DFT results

crystal, case, theory, remark, shortest Zr-O bond distance [angstrom], longest Zr–O bond [angstrom], r(Zr_surf–O_ads) [angstrom]
monoclinic ZrO₂(-111) hydroxylated to 4.5 bridged OH groups/nm², "surface Zr atom (bonded to 6 O, and to O of the adsorbate; 1.6 Å below the adsorbate-free surface's top heavy atom; one of 2 alike) beside the adsorbed product of the step O-H* + MoO2Cl2 → O-MoO2Cl* + HCl, surface coverage 0.75 nm⁻²", r²SCAN+rVV10, the product may have lower forms, 2.04, 2.32, 2.33